MgNi2P [Pnma], r2SCAN structure, axes c < b < a / PBEsol + Boltzmann transport with a constant mean free path (remark: not checked against measurements) / three-axis average of the transverse orbital MR at a field-mean free path product of 100 T nm 4.1 % / three-axis average of the transverse orbital MR at a field-mean free path product of 1000 T nm 87 % / longitudinal Lorentz-force magnetoresistance Δρ/ρ0 (three-axis mean, B × mean free path = 100 T nm) 1.7 % / longitudinal Lorentz-force magnetoresistance Δρ/ρ0 (three-axis mean, B × mean free path = 1000 T nm) 26 %
LiSr2Ge3 [Pnnm], r2SCAN structure, axes c < a < b / LAK + Boltzmann transport with a constant mean free path (remark: not checked against measurements) / three-axis average of the transverse orbital MR at a field-mean free path product of 100 T nm 1.6 % / three-axis average of the transverse orbital MR at a field-mean free path product of 1000 T nm 78 % / longitudinal Lorentz-force magnetoresistance Δρ/ρ0 (three-axis mean, B × mean free path = 100 T nm) 0.93 % / longitudinal Lorentz-force magnetoresistance Δρ/ρ0 (three-axis mean, B × mean free path = 1000 T nm) 19 %
HfIrSn [P-62m], DFT-r2SCAN optimised crystal structure / r2SCAN+SOC + Boltzmann transport with a constant mean free path (remark: not checked against measurements) / three-axis average of the transverse orbital MR at a field-mean free path product of 100 T nm 1.0 % / three-axis average of the transverse orbital MR at a field-mean free path product of 1000 T nm 41 % / longitudinal Lorentz-force magnetoresistance Δρ/ρ0 (three-axis mean, B × mean free path = 100 T nm) 0.26 % / longitudinal Lorentz-force magnetoresistance Δρ/ρ0 (three-axis mean, B × mean free path = 1000 T nm) 6.3 %
Li2Rh3B2 [Pbam], DFT-r2SCAN optimised structure, c0 < a0 < b0 / PBEsol + Boltzmann transport with a constant mean free path (remark: not checked against measurements) / three-axis average of the transverse orbital MR at a field-mean free path product of 100 T nm 1.3 % / three-axis average of the transverse orbital MR at a field-mean free path product of 1000 T nm 34 % / longitudinal Lorentz-force magnetoresistance Δρ/ρ0 (three-axis mean, B × mean free path = 100 T nm) 0.33 % / longitudinal Lorentz-force magnetoresistance Δρ/ρ0 (three-axis mean, B × mean free path = 1000 T nm) 8.2 %
Ni2ZrAl [Fm-3m], r2SCAN structure / r2SCAN + Boltzmann transport with a constant mean free path (remark: not checked against measurements; the lattice has imaginary phonons at 295 K in one or more functionals) / three-axis average of the transverse orbital MR at a field-mean free path product of 100 T nm 1.3 % / three-axis average of the transverse orbital MR at a field-mean free path product of 1000 T nm 40 % / longitudinal Lorentz-force magnetoresistance Δρ/ρ0 (three-axis mean, B × mean free path = 100 T nm) 0.86 % / longitudinal Lorentz-force magnetoresistance Δρ/ρ0 (three-axis mean, B × mean free path = 1000 T nm) 13 %
NbNiP2 [Pnma], crystal structure from r2SCAN, cell edges b, a, c in order of increasing length / r2SCAN+SOC + Boltzmann transport with a constant mean free path (remark: not checked against measurements) / three-axis average of the transverse orbital MR at a field-mean free path product of 100 T nm 3.4 % / three-axis average of the transverse orbital MR at a field-mean free path product of 1000 T nm 80 % / longitudinal Lorentz-force magnetoresistance Δρ/ρ0 (three-axis mean, B × mean free path = 100 T nm) 0.75 % / longitudinal Lorentz-force magnetoresistance Δρ/ρ0 (three-axis mean, B × mean free path = 1000 T nm) 13 %
Mg2Ir5GaB2 [P4/mbm], DFT-r2SCAN optimised crystal structure / r2SCAN + Boltzmann transport with a constant mean free path (remark: not checked against measurements) / three-axis average of the transverse orbital MR at a field-mean free path product of 100 T nm 3.9 % / three-axis average of the transverse orbital MR at a field-mean free path product of 1000 T nm 84 % / longitudinal Lorentz-force magnetoresistance Δρ/ρ0 (three-axis mean, B × mean free path = 100 T nm) 2.1 % / longitudinal Lorentz-force magnetoresistance Δρ/ρ0 (three-axis mean, B × mean free path = 1000 T nm) 41 %
BaRu4Sb12 [Im-3], DFT-r2SCAN optimised crystal structure / PBEsol + Boltzmann transport with a constant mean free path (remark: not checked against measurements) / three-axis average of the transverse orbital MR at a field-mean free path product of 100 T nm 4.3 % / three-axis average of the transverse orbital MR at a field-mean free path product of 1000 T nm 86 % / longitudinal Lorentz-force magnetoresistance Δρ/ρ0 (three-axis mean, B × mean free path = 100 T nm) 1.5 % / longitudinal Lorentz-force magnetoresistance Δρ/ρ0 (three-axis mean, B × mean free path = 1000 T nm) 19 %
ZrPtAl [P-62c], DFT-r2SCAN optimised crystal structure / LAK + Boltzmann transport with a constant mean free path (remark: not checked against measurements) / three-axis average of the transverse orbital MR at a field-mean free path product of 100 T nm 1.9 % / three-axis average of the transverse orbital MR at a field-mean free path product of 1000 T nm 60 % / longitudinal Lorentz-force magnetoresistance Δρ/ρ0 (three-axis mean, B × mean free path = 100 T nm) 0.94 % / longitudinal Lorentz-force magnetoresistance Δρ/ρ0 (three-axis mean, B × mean free path = 1000 T nm) 17 %
Ti2Sn3 [Cmce], relaxed using the r2SCAN functional, a the shortest axis and b the longest / r2SCAN + Boltzmann transport with a constant mean free path (remark: not checked against measurements) / three-axis average of the transverse orbital MR at a field-mean free path product of 100 T nm 3.3 % / three-axis average of the transverse orbital MR at a field-mean free path product of 1000 T nm 83 % / longitudinal Lorentz-force magnetoresistance Δρ/ρ0 (three-axis mean, B × mean free path = 100 T nm) 1.8 % / longitudinal Lorentz-force magnetoresistance Δρ/ρ0 (three-axis mean, B × mean free path = 1000 T nm) 32 %
Zr5Rh2In4 [Pbam], DFT-r2SCAN optimised structure, c0 < a0 < b0 / LAK + Boltzmann transport with a constant mean free path (remark: not checked against measurements) / three-axis average of the transverse orbital MR at a field-mean free path product of 100 T nm 5.3 % / three-axis average of the transverse orbital MR at a field-mean free path product of 1000 T nm 130 % / longitudinal Lorentz-force magnetoresistance Δρ/ρ0 (three-axis mean, B × mean free path = 100 T nm) 2.1 % / longitudinal Lorentz-force magnetoresistance Δρ/ρ0 (three-axis mean, B × mean free path = 1000 T nm) 25 %
CaBe2Ge2 [P4/nmm], DFT-r2SCAN optimised crystal structure / r2SCAN+SOC + Boltzmann transport with a constant mean free path (remark: not checked against measurements) / three-axis average of the transverse orbital MR at a field-mean free path product of 100 T nm 1.8 % / three-axis average of the transverse orbital MR at a field-mean free path product of 1000 T nm 76 % / longitudinal Lorentz-force magnetoresistance Δρ/ρ0 (three-axis mean, B × mean free path = 100 T nm) 0.65 % / longitudinal Lorentz-force magnetoresistance Δρ/ρ0 (three-axis mean, B × mean free path = 1000 T nm) 10 %
La2Ni2In [Pbam], r2SCAN structure, axes c < a < b / PBEsol + Boltzmann transport with a constant mean free path (remark: not checked against measurements) / three-axis average of the transverse orbital MR at a field-mean free path product of 100 T nm 4.2 % / three-axis average of the transverse orbital MR at a field-mean free path product of 1000 T nm 76 % / longitudinal Lorentz-force magnetoresistance Δρ/ρ0 (three-axis mean, B × mean free path = 100 T nm) 1.6 % / longitudinal Lorentz-force magnetoresistance Δρ/ρ0 (three-axis mean, B × mean free path = 1000 T nm) 26 %
TaNiP2 [Pnma], crystal structure from r2SCAN, cell edges b, a, c in order of increasing length / r2SCAN+SOC + Boltzmann transport with a constant mean free path (remark: not checked against measurements) / three-axis average of the transverse orbital MR at a field-mean free path product of 100 T nm 2.8 % / three-axis average of the transverse orbital MR at a field-mean free path product of 1000 T nm 79 % / longitudinal Lorentz-force magnetoresistance Δρ/ρ0 (three-axis mean, B × mean free path = 100 T nm) 0.76 % / longitudinal Lorentz-force magnetoresistance Δρ/ρ0 (three-axis mean, B × mean free path = 1000 T nm) 15 %
Ba3Ge2N2 [P2_1/m], crystal structure from r2SCAN, cell edges b, a, c in order of increasing length / LAK + Boltzmann transport with a constant mean free path (remark: not checked against measurements; without dispersion, so weakly bound layers or chains may lie too far apart) / three-axis average of the transverse orbital MR at a field-mean free path product of 100 T nm 1.4 % / three-axis average of the transverse orbital MR at a field-mean free path product of 1000 T nm 65 % / longitudinal Lorentz-force magnetoresistance Δρ/ρ0 (three-axis mean, B × mean free path = 100 T nm) 1.6 % / longitudinal Lorentz-force magnetoresistance Δρ/ρ0 (three-axis mean, B × mean free path = 1000 T nm) 59 %
Li2La2Si3 [Cmcm], relaxed using the r2SCAN functional, a the shortest axis and b the longest / r2SCAN+SOC + Boltzmann transport with a constant mean free path (remark: not checked against measurements) / three-axis average of the transverse orbital MR at a field-mean free path product of 100 T nm 11 % / three-axis average of the transverse orbital MR at a field-mean free path product of 1000 T nm 250 % / longitudinal Lorentz-force magnetoresistance Δρ/ρ0 (three-axis mean, B × mean free path = 100 T nm) 4.1 % / longitudinal Lorentz-force magnetoresistance Δρ/ρ0 (three-axis mean, B × mean free path = 1000 T nm) 41 %
IrGa2 [Cmcm], relaxed using the r2SCAN functional, a the shortest axis and b the longest / HSE06 + Boltzmann transport with a constant mean free path (remark: not checked against measurements) / three-axis average of the transverse orbital MR at a field-mean free path product of 100 T nm 0.62 % / three-axis average of the transverse orbital MR at a field-mean free path product of 1000 T nm 24 % / longitudinal Lorentz-force magnetoresistance Δρ/ρ0 (three-axis mean, B × mean free path = 100 T nm) 0.26 % / longitudinal Lorentz-force magnetoresistance Δρ/ρ0 (three-axis mean, B × mean free path = 1000 T nm) 8.1 %
CaPtIn [Pnma], crystal structure from r2SCAN, cell edges b, a, c in order of increasing length / HSE06 + Boltzmann transport with a constant mean free path (remark: not checked against measurements) / three-axis average of the transverse orbital MR at a field-mean free path product of 100 T nm 3.2 % / three-axis average of the transverse orbital MR at a field-mean free path product of 1000 T nm 61 % / longitudinal Lorentz-force magnetoresistance Δρ/ρ0 (three-axis mean, B × mean free path = 100 T nm) 1.6 % / longitudinal Lorentz-force magnetoresistance Δρ/ρ0 (three-axis mean, B × mean free path = 1000 T nm) 25 %
InNbS2 [P-6m2], DFT-r2SCAN optimised crystal structure / r2SCAN + Boltzmann transport with a constant mean free path (remark: not checked against measurements) / three-axis average of the transverse orbital MR at a field-mean free path product of 100 T nm 1.3 % / three-axis average of the transverse orbital MR at a field-mean free path product of 1000 T nm 41 % / longitudinal Lorentz-force magnetoresistance Δρ/ρ0 (three-axis mean, B × mean free path = 100 T nm) 0.39 % / longitudinal Lorentz-force magnetoresistance Δρ/ρ0 (three-axis mean, B × mean free path = 1000 T nm) 8.0 %
YPtSi [Pnma], crystal structure from r2SCAN, cell edges b, a, c in order of increasing length / PBEsol + Boltzmann transport with a constant mean free path (remark: not checked against measurements) / three-axis average of the transverse orbital MR at a field-mean free path product of 100 T nm 2.4 % / three-axis average of the transverse orbital MR at a field-mean free path product of 1000 T nm 55 % / longitudinal Lorentz-force magnetoresistance Δρ/ρ0 (three-axis mean, B × mean free path = 100 T nm) 1.5 % / longitudinal Lorentz-force magnetoresistance Δρ/ρ0 (three-axis mean, B × mean free path = 1000 T nm) 25 %
YCBr [C2/m], r2SCAN structure, axes b < a < c / r2SCAN+SOC + Boltzmann transport with a constant mean free path (remark: not checked against measurements; without dispersion, so weakly bound layers or chains may lie too far apart) / three-axis average of the transverse orbital MR at a field-mean free path product of 100 T nm 0.76 % / three-axis average of the transverse orbital MR at a field-mean free path product of 1000 T nm 39 % / longitudinal Lorentz-force magnetoresistance Δρ/ρ0 (three-axis mean, B × mean free path = 100 T nm) 0.49 % / longitudinal Lorentz-force magnetoresistance Δρ/ρ0 (three-axis mean, B × mean free path = 1000 T nm) 19 %
NbReSi [Ima2], r2SCAN structure, axes c < a < b / HSE06 + Boltzmann transport with a constant mean free path (remark: not checked against measurements) / three-axis average of the transverse orbital MR at a field-mean free path product of 100 T nm 1.2 % / three-axis average of the transverse orbital MR at a field-mean free path product of 1000 T nm 49 % / longitudinal Lorentz-force magnetoresistance Δρ/ρ0 (three-axis mean, B × mean free path = 100 T nm) 0.28 % / longitudinal Lorentz-force magnetoresistance Δρ/ρ0 (three-axis mean, B × mean free path = 1000 T nm) 6.2 %
D022-TiGa3 [I4/mmm], DFT-r2SCAN optimised crystal structure / r2SCAN+SOC + Boltzmann transport with a constant mean free path (remark: not checked against measurements) / three-axis average of the transverse orbital MR at a field-mean free path product of 100 T nm 0.52 % / three-axis average of the transverse orbital MR at a field-mean free path product of 1000 T nm 22 % / longitudinal Lorentz-force magnetoresistance Δρ/ρ0 (three-axis mean, B × mean free path = 100 T nm) 0.23 % / longitudinal Lorentz-force magnetoresistance Δρ/ρ0 (three-axis mean, B × mean free path = 1000 T nm) 9.0 %
Ni3P-type Ta3Ge, DFT-r2SCAN optimised crystal structure / PBEsol + Boltzmann transport with a constant mean free path (remark: not checked against measurements) / three-axis average of the transverse orbital MR at a field-mean free path product of 100 T nm 4.6 % / three-axis average of the transverse orbital MR at a field-mean free path product of 1000 T nm 130 % / longitudinal Lorentz-force magnetoresistance Δρ/ρ0 (three-axis mean, B × mean free path = 100 T nm) 1.4 % / longitudinal Lorentz-force magnetoresistance Δρ/ρ0 (three-axis mean, B × mean free path = 1000 T nm) 23 %
Ba4Bi3 [I-43d], r2SCAN structure / r2SCAN+SOC + Boltzmann transport with a constant mean free path (remark: not checked against measurements; without dispersion, so weakly bound layers or chains may lie too far apart) / three-axis average of the transverse orbital MR at a field-mean free path product of 100 T nm 3.3 % / three-axis average of the transverse orbital MR at a field-mean free path product of 1000 T nm 63 % / longitudinal Lorentz-force magnetoresistance Δρ/ρ0 (three-axis mean, B × mean free path = 100 T nm) 2.3 % / longitudinal Lorentz-force magnetoresistance Δρ/ρ0 (three-axis mean, B × mean free path = 1000 T nm) 19 %
LaAu [Cmcm], relaxed using the r2SCAN functional, a the shortest axis and b the longest / r2SCAN+SOC + Boltzmann transport with a constant mean free path (remark: not checked against measurements) / three-axis average of the transverse orbital MR at a field-mean free path product of 100 T nm 1.3 % / three-axis average of the transverse orbital MR at a field-mean free path product of 1000 T nm 42 % / longitudinal Lorentz-force magnetoresistance Δρ/ρ0 (three-axis mean, B × mean free path = 100 T nm) 0.50 % / longitudinal Lorentz-force magnetoresistance Δρ/ρ0 (three-axis mean, B × mean free path = 1000 T nm) 14 %
SrAu2Si2 [I4/mmm], r2SCAN structure / PBEsol + Boltzmann transport with a constant mean free path (remark: not checked against measurements) / three-axis average of the transverse orbital MR at a field-mean free path product of 100 T nm 0.86 % / three-axis average of the transverse orbital MR at a field-mean free path product of 1000 T nm 26 % / longitudinal Lorentz-force magnetoresistance Δρ/ρ0 (three-axis mean, B × mean free path = 100 T nm) 0.26 % / longitudinal Lorentz-force magnetoresistance Δρ/ρ0 (three-axis mean, B × mean free path = 1000 T nm) 9.3 %
IrTe2 [C2/m], r2SCAN structure, axes b < c < a / PBEsol + Boltzmann transport with a constant mean free path (remark: not checked against measurements) / three-axis average of the transverse orbital MR at a field-mean free path product of 100 T nm 1.1 % / three-axis average of the transverse orbital MR at a field-mean free path product of 1000 T nm 35 % / longitudinal Lorentz-force magnetoresistance Δρ/ρ0 (three-axis mean, B × mean free path = 100 T nm) 0.81 % / longitudinal Lorentz-force magnetoresistance Δρ/ρ0 (three-axis mean, B × mean free path = 1000 T nm) 27 %
Heusler Cu2TiIn, DFT-r2SCAN optimised crystal structure / r2SCAN+SOC + Boltzmann transport with a constant mean free path (remark: not checked against measurements) / three-axis average of the transverse orbital MR at a field-mean free path product of 100 T nm 0.18 % / three-axis average of the transverse orbital MR at a field-mean free path product of 1000 T nm 9.8 % / longitudinal Lorentz-force magnetoresistance Δρ/ρ0 (three-axis mean, B × mean free path = 100 T nm) 0.26 % / longitudinal Lorentz-force magnetoresistance Δρ/ρ0 (three-axis mean, B × mean free path = 1000 T nm) 13 %
Ir2Al9 [P2_1/c], r2SCAN-relaxed structure, a < b < c / PBEsol + Boltzmann transport with a constant mean free path (remark: not checked against measurements) / three-axis average of the transverse orbital MR at a field-mean free path product of 100 T nm 2.8 % / three-axis average of the transverse orbital MR at a field-mean free path product of 1000 T nm 59 % / longitudinal Lorentz-force magnetoresistance Δρ/ρ0 (three-axis mean, B × mean free path = 100 T nm) 1.5 % / longitudinal Lorentz-force magnetoresistance Δρ/ρ0 (three-axis mean, B × mean free path = 1000 T nm) 27 %
TaBe12 [I4/mmm], DFT-r2SCAN optimised crystal structure / LAK + Boltzmann transport with a constant mean free path (remark: not checked against measurements) / three-axis average of the transverse orbital MR at a field-mean free path product of 100 T nm 2.5 % / three-axis average of the transverse orbital MR at a field-mean free path product of 1000 T nm 49 % / longitudinal Lorentz-force magnetoresistance Δρ/ρ0 (three-axis mean, B × mean free path = 100 T nm) 1.1 % / longitudinal Lorentz-force magnetoresistance Δρ/ρ0 (three-axis mean, B × mean free path = 1000 T nm) 27 %
KSn2 [P6_3/mmc], DFT-r2SCAN optimised crystal structure / PBEsol + Boltzmann transport with a constant mean free path (remark: not checked against measurements) / three-axis average of the transverse orbital MR at a field-mean free path product of 100 T nm 2.2 % / three-axis average of the transverse orbital MR at a field-mean free path product of 1000 T nm 51 % / longitudinal Lorentz-force magnetoresistance Δρ/ρ0 (three-axis mean, B × mean free path = 100 T nm) 0.94 % / longitudinal Lorentz-force magnetoresistance Δρ/ρ0 (three-axis mean, B × mean free path = 1000 T nm) 17 %